DFT results

crystal, symmetry, system, theory, remark, result, lab value
AuCu3-type ThSn3, Pm-3m, -, r²SCAN, -, density 9.15 g/cm³; energy above competing phases 15 meV/atom; cohesive energy 4.35 eV/atom; states at Fermi level 0.69 per eV per atom, "density 9.3 g/cm³ (L12, 298 K, X-ray powder diffraction)"
ZrPdGe, "P-62m, no. 189", -, r²SCAN, -, net moment 0.00 μB per atom, -
K2Ga2GeAs4, "Ibam, no. 72", "gap: HSE06, wavelength: 808, thickness: 500", r2SCAN with independent particles and HSE06's gap, -, spread of the onset of absorption between polarisations 0.18 eV; absorption coefficient at 808 nm 0.03 per μm; limiting solar efficiency of a film 500 nm thick 12.1 %; electronic permittivity by independent particles 8.35, -
Li2Fe3Mo3O8, "C2/m, no. 12", -, r2SCAN+U, the magnetic order is undecided, net moment 0.00 μB per atom, -